First-principles data

With r2SCAN+rVV10, we obtain for the reaction H2Se(g) → SeH* + H* (dissociative adsorption) at the two atoms of one dimer (bare Ge and bare Ge) on clean Ge(001)-(2×1) (2.56 nm² surface cell) a zero-point vibrational energy (ZPVE) correction to the barrier height, measured from the adsorbed state of -0.07 eV, a ΔZPE of the transition state relative to the separated reactants of -0.01 eV, a ΔE$_{ZPE}$ of adsorption, prior to reaction of 0.06 eV and a ZPE contribution to the overall reaction energy, from the separated reactants to the product of 0.06 eV.
With DFT-r2SCAN, we obtain for diamond (Fd-3m) with In on 1.56% of the C sites (2.8×10²¹ cm⁻³) (periodic array of neutral dopants, at the undoped r2SCAN lattice, no spin-orbit coupling) (remark: not checked against measurements; the valence band edge is ill-defined) a ΔE$_{VBM}$ (doped − undoped, lowest sublevel, maj. spin) of -0.789 eV, a spectral weight (SW) of the lowest-energy majority-spin level arising from VBM splitting of 54 %, a change in energy with doping of the next-to-lowest level split from the top of the valence band, for majority spin of 0.991 eV and a majority-spin spectral weight of the second-lowest VBM sublevel of 41 %.
Calculations on Al on Zr's site next to Si on Zr's site in monoclinic ZrO2 (P21/c) (charge -1, C1 symmetry, local vibrational mode: the 2nd highest of 3) with DFT-r2SCAN (remark: its lab check passed, but had no case like this) yield a change in harmonic wavenumber when the defect's silicon-28 atom is replaced by silicon-30 of -10.7 1/cm.
With CCSD(T)//ωB97X-D3(BJ), we obtain for the gas-phase dissociative electron attachment e⁻ + SbCl3(PMe3) → SbCl2(PMe3) + Cl⁻ (remark: not checked against measurements) a 0 K thermochemical limit for the reaction of -0.23 eV.
Calculations on interstitial Ir ($\mathrm{Ir_{i}}$) in tungsten semicarbide (W$_2$C) (No. 162) with RPBE on r2SCAN geometries (remark: not checked against measurements) yield a dissolution energy of Ir, referenced to bulk Ir of 4.85 eV.
With r2SCAN + T-matrix and Boltzmann transport, we obtain for a Mn-for-Ga substitution (MnGa) in gallium(III) nitride (GaN) (orientation-averaged, defect charge +2, spin moment 2 μ$_B$, neglecting scattering by free electrons and holes) (remark: this method missed its lab check on dopants that give free carriers; the defect's scattering is probably a little low; leaves out scattering by the defect's spin or reorientation; the change in the bonds probably reaches beyond the atoms calculated) a lattice thermal conductivity at 300 K for a defect concentration of 1 × 10¹⁷ cm⁻³ of 240 W/mK, a κ$_{lat}$(300 K) at a defect concentration of 1×10¹⁸ cm⁻³ of 238 W/mK, a phonon thermal conductivity at 300 K and a defect density of 1 × 10¹⁹ cm⁻³ of 220 W/mK, a phonon thermal conductivity at 300 K and a defect density of 1 × 10²⁰ cm⁻³ of 157 W/mK and a lattice thermal conductivity κ$_L$ (300 K, 1e21 defects/cm³) of 82.0 W/mK.
Calculations on Mn substituting for Si at the coincidence interface of tetragonal MoSi$_2$(110) with N-terminated TiN(111) (one solute atom per 0.71 nm², with TiN strained 0.9% and 0.6% to fit a 4:9 surface-cell match at 0.1° rotation) with DFT-PBEsol (remark: the same calculation in r2SCAN missed its lab check; an idealized interface, with no sites tried inside the TiN; the host has moments that may be an artifact; the fracture surfaces are metastable) yield an effect of solute on work of separation, per solute atom, Rice-Wang (positive = cohesion-enhancing, negative = embrittling), MoSi$_2$-side fracture surface carrying the solute of 0.02 eV.
With r2SCAN+rVV10, we obtain for the Wulff shape of non-polar orthorhombic (Pbcn) HfO2 (with water at a chemical potential of -1.0 eV from a free molecule's energy at 0 K, built from the faces (001), (010), (011), (100), (101), (110), (111)) (remark: not checked against measurements) a fractional surface area of the (110) facets of 36 %, a fractional surface area of the (111) facets of 27 %, a fractional surface area of the (010) facets of 5 % and a fractional surface area of the (011) facets of 6 %.
Calculations on the cleavage of Si$_2$H$_6$* into SiH$_3$SiH$_2$* and H* on the (111) face of Ni/Si-terminated NiSi predosed with 0.6 iPr-dad per square nanometre (1.54 nm² cell, iPr-dad: 1,4-diisopropyl-1,4-diazabutadiene) with harmonic transition-state theory on RPBE//rev-vdW-DF2 (remark: an adsorbed state may be short-lived; the reactant is unbound in this method, so this means little) yield a base-10 logarithm of the forward reaction rate constant in s⁻¹ at 200 °C of 12.9, a base-10 logarithm of the forward reaction rate constant in s⁻¹ at 300 °C of 13.0 and a base-10 logarithm of the forward reaction rate constant in s⁻¹ at 400 °C of 13.0.
With r2SCAN+rVV10, we obtain for the reaction O-H* + O-Sn(NMe2)3* → (O)2Sn(NMe2)2* + HNMe2 (later ligand exchange; following O-H* + Sn(NMe2)4 → O-Sn(NMe2)3* + HNMe2; the grafted Sn is bonded to one O of the surface) on α-cristobalite SiO$_2$(101) with a single-silanol density of 4.9 nm⁻² (1.63 nm² supercell) (remark: the saddle covers only a later part of the step) a ΔZPE‡ of 0.07 eV.
Calculations on the gas-phase dissociative ionization e⁻ + SiMe3(StBu) → SiMe2(StBu) + CH3⁺ + 2 e⁻ with CCSD(T)//ωB97X-D3(BJ) (remark: not checked against measurements) yield a 0 K thermochemical limit for the reaction of 13.62 eV.
Calculations on solid C6H20N4Si (SMILES CN(C)N[Si](C)(C)NN(C)C) (P$\bar{1}$ phase, molecular solid, 2 formula units in each primitive cell) with r2SCAN+rVV10//rev-vdW-DF2 (remark: the same calculation in rev-vdW-DF2 missed its lab check on differences between like compounds; melting and decomposition are ignored) yield a log₁₀(P$_{sat}$/Pa) at -25 °C of -1.4 and a log₁₀(P$_{sat}$/Pa) at 25 °C of 1.8.
With DFT-r2SCAN, we obtain for an excess chlorine atom in a-Ta$_4$N (in one cell, at the highest saddle of the easiest endless path, with nearby atoms Ta 2.30, Ta 2.30, Ta 2.41, Ta 2.51, Ta 2.79, Ta 2.80 Å away, without zero-point energy) (remark: not checked against measurements; for H in metallic glasses such barriers are mostly above the measured ones; a learned potential made the glass) an energy barrier to permeation per permeating atom measured from gas-phase Cl$_2$ of 3.03 eV.
Calculations on a Cl atom (in Cl4Si2; bonded to Si, and to Si of the surface; Cl-Si 2.41 Å, Cl-surface Si 2.15 Å; one of 2 alike) of reacted Si2Cl6 (split into Cl4Si2 (on N and Si) and 2 × Cl (on Si)) on clean β-Si$_3$N$_4$(0001) slab (θ = 0.67 nm⁻²) with HSE06 ΔSCF on r2SCAN+rVV10 geometries (remark: not checked against measurements; the surface is metastable, as it has a lower form; other products may be lower) yield a Cl 2p3/2 XPS chemical shift referenced to the Cl atom bonded to Si in the free Si$_2$Cl$_6$ molecule of -0.92 eV.
Calculations on a Ni-for-Ti substitution (NiTi) in anatase titania (total magnetization (μB): 2 for q = +2, 1 for q = +1) with DFT-r2SCAN (remark: the same atoms are lower as another defect; one charge would lose its carrier to a band; such energies were too low in their lab check) yield a vertical emission energy for radiative electron capture at charge state +2 of 1.69 eV.
Calculations on an Ag-for-Si substitution (AgSi) in 4H-silicon carbide (4H polytype, charge 0, spin 3/2, on the hexagonal site of Si, about C3v symmetry, nucleus: C with 4 Si at 1.87 to 1.89 Å, 4.78 Å from the atom with the most spin, mean of 6 alike) with DFT-HSE06 yield a smallest-magnitude principal value of the ¹³C hyperfine tensor of 2.60 MHz, a middle principal component of the carbon-13 HFC tensor (ordered by magnitude) of 2.68 MHz, a largest-magnitude principal value of the ¹³C hyperfine tensor of 7.54 MHz and a core contribution to A$_{iso}$(¹³C) of -1.69 MHz.